When a neutral missing Si atom (site 6 of 11) in monoclinic Ge4Si11C (Pm) (supercell of 32 atoms) is calculated with DFT-PBEsol, the N(E) within ~0.4 eV of EF is 0.159 states/eV per atom. We ran MACE-MPA-0 (machine-learned potential) on cubic MnGa12 intermetallic (Im-3) and found that its K0 is 51 GPa. When CsClF6 (R-3m) is calculated with DFT-PBEsol, the E_form is -1.31 eV/atom. We ran DFT-PBEsol on Au8AgZn5 (I-4) and found that its N(E) within ~0.4 eV of EF is 0.281 states/eV per atom. We ran PET-OMat-S (machine-learned potential) on a neutral Ca-on-Ir antisite in orthorhombic CaMg4Ir intermetallic (Pmma) (24-atom simulation cell, with respect to the elemental phases) and found that its E_form is 2.93 eV. When a (001) slab of orthorhombic hafnium chromium nitride Hf2CrN3 (Immm) (film 9.2 angstroms in thickness) is calculated with HSE12s, the calculated energy gap is 0.00 eV. We ran BEEF-vdW on Fe substituting for V in Cs2VF6 (Fm-3m) (1 in 4) (remark: doubtful: it includes the strain energy of another functional's geometry) and found that its substitutional energy is 3.55 eV. When Zn on the Ga site in tetragonal MgIn9Ga2 intermetallic (P4/mmm) (1/4 substitution) is calculated with r2SCAN+D3(BJ), the N(E) within ~0.4 eV of EF is 0.384 states/eV per atom. We ran DFT-r2SCAN on In on the Ga site in tetragonal Mn2Ir2Co2GaSi (P-4m2) (1/4 substitution) and found that its substitutional energy is 1.09 eV. We ran r2SCAN+SOC on a (110) slab of tetragonal Ta5W4Ru intermetallic (P4/mmm) (film 9.0 angstroms in thickness) and found that its workfunction is 4.79 eV. We ran DFT-HSE06 on a neutral Zr-on-Pd antisite in ZrPd2 (I4/mmm) (27-atom cell) and found that its N(E) within ~0.4 eV of EF is 0.387 states/eV per atom. We ran DFT-HSE06 on the (010) surface of Sr2PdO4 (Pbam) (4.9 Å film) and found that its E_vac − E_VBM is 4.56 eV. When a (010) slab of orthorhombic barium gold tin sulfide BaAu2SnS4 (I222) (film 11.5 angstroms in thickness) is calculated with DFT-r2SCAN, the electron affinity (EA) is 4.25 eV. When monoclinic ruthenium bismuth arsenide RuBiAs (P21/c) is calculated with r2SCAN+SOC (remark: doubtful: it includes the strain energy of another functional's geometry), the E_form is -0.13 eV/atom. We ran DFT-HSE06 on a neutral Mg-on-Cd antisite (site 2 of 5) in triclinic magnesium cadmium mercury telluride MgCd5HgTe7 (P1) (supercell of 28 atoms) and found that its calculated widest band gap in the vicinity of the Fermi level is 1.528 eV and its calculated electronic gap between occupied and empty levels is 1.528 eV. We ran DFT-PBEsol on a (100) film of BaCaZn (about 14 Å thick (on the ordered crystal's own axes)) and found that its lattice parameter a is 3.858 angstrom, its length of lattice vector b is 13.70 angstrom, its mean nearest-neighbour distance is 3.173 angstrom and its vertical distance between the top and bottom atoms is 11.65 angstrom.